Q: What does r2SCAN give for the 11 non-hydroxyl O atoms (those within 4 Å of the defect) at interstitial H (charge -1; as a hydroxyl; nearest metals Ga at 2.4 Å, Ga at 2.5 Å, In at 2.6 Å, Ga at 3.0 Å and Ga at 3.1 Å) in amorphous In-Ga-O with In:Ga = 1:5 (remark: not checked against measurements; a learned potential made the glass; metals trap two of the electrons, and in HSE06 such forms are almost never as stable as charge +1; without the cell's charged background, about 0.2 eV higher per unit of positive charge)?
A: The average defect-induced change in the initial-state O 1s binding energy of the same atoms is -0.14 eV.

Q: What does r2SCAN give for the 17 O atoms (those within 4 Å of the defect) at an O vacancy holding two H (charge 0; as two H on metals; the missing O was bonded to 1 Ga and 3 Zn; nearest metals Zn at 1.9 Å, Zn at 2.0 Å, Zn at 2.5 Å, Ga at 3.2 Å and Zn at 3.3 Å) in a-InGaZnO (In:Ga:Zn = 2:1:3) (remark: not checked against measurements; a learned potential made the glass)?
A: The average defect-induced change in the initial-state O 1s binding energy of the same atoms is -0.01 eV.

Q: What does r2SCAN give for the 13 non-hydroxyl O atoms (those within 4 Å of the defect) at interstitial H (charge -1; as a hydroxyl; nearest metals Ga at 2.2 Å, Ga at 2.2 Å, Zn at 2.4 Å, Ga at 2.9 Å and Ga at 3.1 Å) in amorphous Ga-Zn oxide (Ga:Zn = 2:1) (remark: not checked against measurements; a learned potential made the glass; metals trap two of the electrons; without the cell's charged background, about 0.2 eV higher per unit of positive charge)?
A: The average defect-induced change in the initial-state O 1s binding energy of the same atoms is -0.03 eV.